r²SCAN+rVV10 run on triclinic C21H10BrClMnNO4 [#2] finished: per-atom electron population of the occupied Cl(3p) states = 5.1, Cl 3p-band center vs. VBM (occupied states) = -3.28 eV
r²SCAN+rVV10 run on monoclinic PbZrCl6 [#12] finished: per-atom electron population of the occupied Pb(6s) states = 2.0, Pb 6s-band center vs. VBM (occupied states) = -5.87 eV, per-atom electron population of the occupied Pb(6p) states = 1.2, per-atom electron population of the occupied Zr(4d) states = 2.4, per-atom electron population of the occupied Cl(3p) states = 5.4, Cl 3p-band center vs. VBM (occupied states) = -1.78 eV
r²SCAN run on monoclinic TaNbIr2Sn2 [#6] finished: per-atom electron population of the occupied Sn(5s) states = 1.3, Sn 5s-band center vs. VBM (occupied states) = -7.78 eV, per-atom electron population of the occupied Sn(5p) states = 2.9, Sn 5p-band center vs. VBM (occupied states) = -2.91 eV
r²SCAN run on cubic MnNiRhGa [#216] finished: per-atom electron population of the occupied Mn(3d) states = 5.6, band center ε_3d − E_F of occupied Mn states = -2.96 eV, per-atom electron population of the occupied Ni(3d) states = 8.8, band center ε_3d − E_F of occupied Ni states = -2.53 eV, per-atom electron population of the occupied Rh(4d) states = 8.5, band center ε_4d − E_F of occupied Rh states = -3.13 eV
r²SCAN+U run on SrBiPuO6 [P-31c] finished: per-atom electron population of the occupied Pu(5f) states = 4.7, Pu 5f-band center vs. VBM (occupied states) = -1.71 eV, per-atom electron population of the occupied O(2p) states = 4.7, O 2p-band center vs. VBM (occupied states) = -1.96 eV
r²SCAN run on BaAgCr2O8 [P-1] finished: per-atom electron population of the occupied O(2p) states = 4.7, O 2p-band center vs. VBM (occupied states) = -2.82 eV
r²SCAN run on tetragonal La2Co3CuGe4 [#115] finished: per-atom electron population of the occupied La(5d) states = 2.3, band center ε_5d − E_F of occupied La states = -2.69 eV, per-atom electron population of the occupied La(4f) states = 0.2, band center ε_4f − E_F of occupied La states = -1.88 eV, per-atom electron population of the occupied Co(3d) states = 7.8, band center ε_3d − E_F of occupied Co states = -2.09 eV
r²SCAN+U run on triclinic BaFeH2P3O11 [#1] finished: per-atom electron population of the occupied P(3p) states = 1.1, P 3p-band center vs. VBM (occupied states) = -5.29 eV, per-atom electron population of the occupied O(2p) states = 5.1, O 2p-band center vs. VBM (occupied states) = -2.91 eV